Calculated properties

## Sr7CuBi2 in Cmc2_1, no. 36
r²SCAN+rVV10 results
average volume per atom: 41 Å³ per atom

## Hf3Si4Se in I-4m2, no. 119
r2SCAN results
average volume per atom: 17 Å³ per atom

## Na3Y4AgSe6S2 in P2/m
r2SCAN results
average volume per atom: 25 Å³ per atom

## MoSiN3H in R3m, no. 160
r²SCAN+rVV10 results
average volume per atom: 10 Å³ per atom